Calculated properties

| compound | space group | method | result |
|---|---|---|---|
| Y3Ir2Zn | P4/mmm | r2SCAN | DOS at E_F with SOC 0.52 per eV per atom; atomisation energy per atom including spin-orbit effects 5.13 eV/atom |
| Ba2Sr3Al5Sn | P-6m2, #187 | r2SCAN | DOS at E_F with SOC 0.36 per eV per atom |
| TaPd5Ag2 | I4/mmm, #139 | r2SCAN | DOS at E_F with SOC 0.34 per eV per atom |
| BaBi4O6Br2 | I4/mmm | r2SCAN+rVV10 | DOS at E_F with SOC 0.14 per eV per atom |
| Zr3AuAl3Ge2 | P-62m, #189 | r2SCAN | DOS at E_F with SOC 0.38 per eV per atom |
| GdSnGe | Cmcm, #63 | r2SCAN | DOS at E_F with SOC 0.43 per eV per atom |
| Ta6W3Ru | P2_1/m, #11 | r2SCAN | DOS at E_F with SOC 0.52 per eV per atom; atomisation energy per atom including spin-orbit effects 7.59 eV/atom |
| CrPt6Cu | Fm-3m, #225 | r2SCAN | DOS at E_F with SOC 1.06 per eV per atom; atomisation energy per atom including spin-orbit effects 4.99 eV/atom |